Formula & Space group & Case & Theory & Remark & Result \\
\hline
BiSbTe$_{3}$ & P2/m & oxygen at the tellurium position (OTe), an ordered alloy, on the 2n site with 1 Sb + 2 Bi neighbours at a mean 3.04 Å & DD-RSH-CAM & a lower state may be missing; this method missed its lab check & only stable charge 0.00 e \\
bare RuAl(110) surface & - & ordered monolayer of the phosphonic acid C11H25O3P (R-PO(OH)2 → RPO3H* + ½ H2, R = undecyl) & optB88-vdW on rev-vdW-DF2 geometries & not checked against measurements; r2SCAN+rVV10's magnetism here may be an artefact; a small difference, which magnifies errors & reaction energy per added molecule (on going from 3.19 to 3.99 per nm², negative if favourable) -3.2 eV \\
clean (110) surface of tungsten & - & C atom (in C4H10AlO; bonded to H, O and 2 C) of the adsorbed product of the step AlMe2(OiPr) → AlMe(OiPr)* + Me*, coverage 0.88 per nm² & r2SCAN+rVV10 & the product may have lower forms & bond length C-H 1.11 Å; bond length C-O 1.44 Å; bond length C-C 1.51 Å; height above the adsorbate-free surface's top heavy atom 3.0 Å \\
a-In-Ga-O (cation ratio In:Ga = 1:1) & - & Ga atom (neighbours O at 1.81, 1.83, 1.84 and 1.89 Å; nearest metal In at 2.97 Å; 2.3 Å from the defect) at an O vacancy (charge +2; the missing O was bonded to 1 In and 2 Ga; nearest metals Ga at 2.2 Å, Ga at 2.3 Å, In at 2.5 Å, Ga at 2.8 Å and Ga at 3.6 Å) & LAK ΔSCF on r2SCAN geometries & not checked against measurements; a learned potential made the glass; without the cell's charged background, about 0.2 eV higher per unit of positive charge & core-level Ga 2p binding-energy shift (relative to its element's mean in the defect-free film) 0.71 eV \\
WSi2 & I4/mmm & Sb on W's site & RPBE on r2SCAN geometries & not checked against measurements; may not be converged with the cell's size & solution energy (against bulk Sb and bulk W) 6.67 eV \\
wurtzite GaN & P6$_{3}$mc & beryllium interstitial (Be$_{i}$), charge +2, C3v symmetry, local vibrational mode: the 2nd highest of 3, in a phonon gap & r2SCAN meta-GGA & - & share of the mode's kinetic energy (on a Ga 2.27 Å from the defect's Be) 0.03; angle of the motion from the c axis (for the defect's Be) 1 degrees \\
Ta$_{4}$N$_{3}$ & I4/mmm & sodium at the tantalum position (NaTa), vacancy-ordered rock-salt structure, the lowest of the inequivalent sites & RPBE on r2SCAN geometries & not checked against measurements & solution energy (against bulk Na and bulk Ta) 0.74 eV \\
a-In-Ga-O (cation ratio In:Ga = 3:1) & - & Ga atom (neighbours O at 1.80, 1.84, 1.84 and 1.94 Å; nearest metal Ga at 3.29 Å; 2.43 Å from the defect) at interstitial H (charge +1; as a hydroxyl; nearest metals Ga at 2.4 Å, In at 2.6 Å, In at 2.7 Å, In at 3.4 Å and In at 3.6 Å) & HSE06 ΔSCF on r2SCAN geometries & not checked against measurements; a learned potential made the glass; without the cell's charged background, about 0.2 eV higher per unit of positive charge & core-level Ga 2p binding-energy shift (relative to its element's mean in the defect-free film) 0.75 eV \\
alpha-Al2O3 & R-3c & Cl on O's site next to Y on Al's site, charge +2, spin 1/2, about C1 symmetry, nucleus: Al with 6 O at 1.84 to 1.98 Å, 1.87 Å from the atom with the most spin & DD-PBE0 on HSE06 geometries & - & quadrupole coupling eQVzz/h of ²⁷Al -1.88 MHz; net spin on the atom (in its Voronoi cell) -0.007 electrons \\
the second transition state in the aqueous oxidation of the Ge-Si bond of GeH(OH)2-SiH3 (a cluster model of SiGe) by ClO⁻ & - & 3 further explicit waters, etchant at 1 mol/L, multistep oxidation; at this point: Ge-O forms, Ge-Si breaks and O-Cl breaks & B3LYP-D4/C-PCM & - & Ge-Si distance (bond to the leaving group) 2.531 Å; magnitude of the imaginary frequency 341 cm-1; Ge-O distance (forming bond) 2.744 Å; angle between the forming bond and the bond to the leaving group 40 degrees \\
amorphous In-Zn oxide (In:Zn = 5:1) & - & O atom (bonded to 2 In and 2 Zn; to 1 In and 2 Zn without the defect; 3.92 Å from the defect) at an O vacancy (charge +2; the missing O was bonded to 4 In; nearest metals In at 1.8 Å, In at 2.4 Å, In at 2.9 Å, In at 3.0 Å and Zn at 3.2 Å) & r2SCAN meta-GGA & such values missed their lab check; a learned potential made the glass & quadrupole coupling C_Q of ¹⁷O -2.01 MHz; field-gradient asymmetry η 0.69 \\
amorphous In-Ga-Zn-O (In:Ga:Zn = 1:3:6) & - & O atom (bonded to 1 Ga and 3 Zn; 3.39 Å from the defect) at an O vacancy holding one H (charge +1; as H on metal; the missing O was bonded to 4 Zn; nearest metals Zn at 2.0 Å, Zn at 2.0 Å, Zn at 2.9 Å, Zn at 2.9 Å and Zn at 3.3 Å) & r2SCAN meta-GGA & such values missed their lab check; a learned potential made the glass & quadrupole coupling C_Q of ¹⁷O 3.11 MHz; field-gradient asymmetry η 0.42 \\
bare (010) β-Ga$_{2}$O$_{3}$ & - & surface Ga atom (bonded to 4 O; 0.3 Å below the adsorbate-free surface's top heavy atom) beside intact adsorbed hexafluoroacetylacetone (enol), coverage 0.73 per nm² & HSE06 ΔSCF on r2SCAN+rVV10 geometries & its lab check passed, but had no case like this; the surface is metastable, as it has a lower form; its calibration, in a metal, may not carry over; at best metastable, as a reacted form is lower; a bond of the surface opens & core-level Ga 2p3/2 binding energy (from the vacuum level of the adsorbate-free surface, calibrated to one measured line) 1123.67 eV \\
monoclinic HfO$_{2}$ & P2$_{1}$/c & nitrogen–vacancy defect pair (NO–VO), on the O site with 4 Hf neighbours at a mean 2.20 Å and the O site with 3 Hf neighbours at a mean 2.08 Å, net spin 0 μB at charge +1 and 1 μB at charge 0 & HISS & such values missed their lab check & emission width at 0 K (electron capture at charge +1) 0.50 eV \\
anatase TiO$_{2}$ & - & bismuth at the titanium position (BiTi), net spin 1 μB at charge 0 and 0 μB at charge -1 & r2SCAN meta-GGA & one charge is never the lowest (negative U); such values missed their lab check & relaxation energy (charge 0, from the geometry of charge -1) 0.77 eV; Huang Rhys factor (charge 0, from the geometry of charge -1) 14; effective phonon energy (charge 0, along the 0/-1 configuration coordinate) 47 meV; relaxation energy (charge -1, from the geometry of charge 0) 0.78 eV; Huang Rhys factor (charge -1, from the geometry of charge 0) 14; effective phonon energy (charge -1, along the 0/-1 configuration coordinate) 47 meV \\
the reaction SiHI2* → SiHI* + I* on Ru/Si-terminated CsCl-type RuSi(110) precovered with 14.4 Si per nm² & - & 0.97 nm² cell & RPBE//rev-vdW-DF2 & - & activation barrier from the adsorbed reactant 0.41 eV; energy of the transition state less that on the clean surface, both relative to the gas 0.81 eV \\
(La, V) co-doped monoclinic ZrO$_{2}$ (P21/c) with 9.38% La and 9.38% V on the cation sites & - & stress-free, one quasi-random Zr26La3V3O64 cell & r2SCAN+rVV10 & - & mean static permittivity (at fixed strain) 25.5; lowest principal static permittivity (at fixed strain) 20.2; middle principal static permittivity (at fixed strain) 26.8; highest principal static permittivity (at fixed strain) 29.6 \\
zircon-type ZrSiO$_{4}$ & - & vanadium at the silicon position & G0W0@r2SCAN + r2SCAN relaxation energies & less sure for a partly filled d or f shell; the host's gap may be too narrow; not converged with the cell's size; not checked against measurements & transition level above valence band (+1/0) 3.67 eV \\
Si-C scission of SiF$_{3}$-C$_{2}$H$_{5}$ by HF$_{2}$⁻ in water, modelling a low-k film before or after plasma exposure & - & 3 further explicit waters, etchant at 1 mol/L, associative path & LC-ωPBE-D3(BJ)/SMD//B3LYP-D4 & this method missed its lab check & Gibbs energy barrier at 25 °C (largest rise from the reactants or any minimum reached first) 121.0 kJ/mol; log10 of the Eyring rate per bond in s⁻¹ (25 °C, 1 mol/L of etchant) -8.4 \\
amorphous GeO2 & - & reaction Ge-O + HBr → Ge-Br + H-O of one molecule with one Ge-O bond, at one 1.74 Å bond picked as typical, with the attacked Ge bonded to 4 O, and the leaving O to 2 Ge at an angle of 127° to the bond & r2SCAN on r2SCAN+rVV10 geometries & not checked against measurements; a learned potential made the glass & energy of the molecule beside the bond before it reacts (relative to the free gas and the empty glass) -0.22 eV \\
1 ML H(fcc)/Ru(0001) & - & C atom (in C8H22N2Si; bonded to 3 H and C; C-C 1.52 Å; one of 5 alike) of reacted SiH2(NHtBu)2 (turned into C8H23N2Si (with H from the slab, on Ru)), coverage 0.63 per nm² & r2SCAN ΔSCF on r2SCAN+rVV10 geometries & not checked against measurements; other products may be lower & initial-state part of the C 1s shift (relative to C bonded to 3 H and C in gaseous SiH2(NHtBu)2, after adding the adsorbate-free surface's work function) 1.76 eV \\
wurtzite AlN & P6$_{3}$mc & hafnium–zirconium defect pair (HfAl–ZrAl), charge -1, spin 1/2, about Cs symmetry, nucleus: Zr with 5 N at 2.11 to 2.67 Å, part of the defect and with the most spin & r2SCAN on HSE06 geometries & - & net spin on the atom (in its Voronoi cell) 0.299 electrons \\
zincblende Si$_{0.5}$Ge$_{0.5}$ & - & carbon–vacancy defect pair (CSi–VGe), an ordered alloy, net spin 0 μB at charge 0 and 1 μB at charge -1 & r2SCAN meta-GGA & the same atoms are lower as another defect; the spin is unsure; may be a broken-symmetry spin state; such values missed their lab check & effective phonon energy (charge 0, along the 0/-1 configuration coordinate) 12 meV; effective phonon energy (charge -1, along the 0/-1 configuration coordinate) 15 meV \\
Si$_{3}$N$_{4}$/Al$_{0.25}$Ga$_{0.75}$N (polar faces) & - & N atom (bonded to 3 Si at 1.70 to 1.77 Å; 5.2 Å from the defect's centre; 4.0 Å into the amorphous Si3N4 from the interface at the metal face (0001) of Al0.25Ga0.75N) at an N vacancy (charge -1; 1.2 Å into the amorphous Si3N4 from the interface at the metal face (0001) of Al0.25Ga0.75N) in a stack & PBEsol ΔSCF on HSE06 geometries & atoms' shifts narrowly missed their lab check; one small model of the interface; includes this model's interface dipole & core-level N 1s binding-energy shift (relative to the mean line inside the Al0.25Ga0.75N without the defect) -0.20 eV; initial-state part of the N 1s shift (relative to the mean line inside the Al0.25Ga0.75N without the defect) -0.94 eV; final-state (screening) part of the N 1s shift (relative to the mean line inside the Al0.25Ga0.75N without the defect) 0.74 eV \\
a-In-Zn-O (cation ratio In:Zn = 1:1) & - & Zn atom (bonded to 4 O; 2.48 Å from the defect) at interstitial H (charge -1; as a hydroxyl; nearest metals Zn at 2.5 Å, Zn at 2.6 Å, Zn at 2.7 Å, In at 2.9 Å and Zn at 3.2 Å) & LAK on r2SCAN geometries & such values missed their lab check; a learned potential made the glass; it may ionize in a larger cell; metals trap two of the electrons, and in HSE06 such forms are almost never as stable as charge +1 & quadrupole coupling C_Q of ⁶⁷Zn -26.0 MHz \\
beryllium and hafnium co-doped AlN, hexagonal BN-like polymorph with planarity enforced, 25% and 25% of cation sites respectively & - & stress-free, one quasi-random Al24Be12Hf12N48 cell & DFT (PBEsol) & the same calculation in HSE06 missed its lab check & calculated band gap (counting any defect levels) 0.63 eV \\
homogeneous gas reaction in which Al(C$_{2}$H$_{5}$)(CH$_{3}$)Cl and Zn(C$_{2}$H$_{5}$)$_{2}$ swap ligands to yield Al(C$_{2}$H$_{5}$)$_{2}$Cl and Zn(C$_{2}$H$_{5}$)(CH$_{3}$) & - & - & transition-state theory with Eckart tunneling on ωB97M-V//ωB97X-D3(BJ) & not checked against measurements; overstated, as the saddle lies below the reactants & log10 of the rate constant in cm³ molecule⁻¹ s⁻¹ (100 °C, high-pressure limit) -9.8; log10 of the rate constant in cm³ molecule⁻¹ s⁻¹ (200 °C, high-pressure limit) -10.6; log10 of the rate constant in cm³ molecule⁻¹ s⁻¹ (300 °C, high-pressure limit) -11.5; log10 of the rate constant in cm³ molecule⁻¹ s⁻¹ (400 °C, high-pressure limit) -12.1 \\
the first transition state in the aqueous cleavage of the Si-O bond of Si(OSiH3)2(OCH3)-OSiH3 (a cluster model of SiO2) by H3PO4 & - & 3 further explicit waters, etchant at 1 mol/L, associative path; at this point: Si-O forms & ωB97M-V/SMD//B3LYP-D4 & - & Si-O Wiberg bond order (bond to the leaving group) 0.69; intrinsic atomic orbital charge on the central Si 1.88 e; intrinsic atomic orbital charge on the leaving O -0.99 e; Si-O Wiberg bond order (forming bond) 0.25 \\
diamond cubic Si & - & aluminum–tin defect pair (AlSi–SnSi), net spin 1 μB at charge 0 and 0 μB at charge -1 & DD-r2SCAN & the pair isn't bound at some charges; the carrier changes its orbital on the way; from an extrapolated curve; such barriers missed their lab check, and real ones can be far lower & classical capture barrier from the configuration-coordinate curves (electron capture at charge 0) 0.90 eV; Marcus capture barrier (electron capture at charge 0) 1.46 eV; Marcus capture barrier (hole capture at charge -1) 0.02 eV \\
amorphous In-Ga-Zn oxide (In:Ga:Zn = 5:1:6) & - & O atom (bonded to 3 In and 1 Zn; 3.50 Å from the defect) at an O vacancy with one H 2.0 Å away (charge -1; as H on metal; the missing O was bonded to 1 In, 1 Ga and 1 Zn; the metals nearest to the vacant site are Zn at 1.6 Å, Ga at 1.7 Å, In at 2.3 Å, Zn at 3.4 Å and In at 3.4 Å) & LAK on r2SCAN geometries & such values missed their lab check; a learned potential made the glass; it may ionize in a larger cell; metals trap two of the electrons, and in HSE06 such forms are almost never as stable as charge +1 & quadrupole coupling C_Q of ¹⁷O -2.67 MHz \\
zincblende GaAs & F-43m & gallium–hydrogen defect pair (Ga$_{As}$–H$_{i}$), net spin 1 μB at charge 0 and 0 μB at charge -1 & r2SCAN + one-dimensional multiphonon theory with HSE06 coupling & from an extrapolated curve; other routes probably dominate; such values missed their lab check badly, and real capture can be far faster & direct multiphonon capture cross-section at 300 K (hole capture at charge -1) 5.8e-14 cm² \\
fluorosilicate glass (SiOF) with 7 atomic percent fluorine (model composition Si$_{36}$F$_{8}$O$_{68}$) & - & one Xe atom, at one cell's bottleneck, in a ring of 10 Si and 10 O atoms, centred 1.55 Å from the nearest atom of the undisturbed glass, closest contact Xe to F 2.80 Å, at the transition state & r2SCAN+rVV10 & the glass is a bond-switching model & harmonic wavenumber of the guest with the glass held still (highest mode) 150 cm-1; harmonic wavenumber of the guest with the glass held still (2nd highest mode) 90 cm-1 \\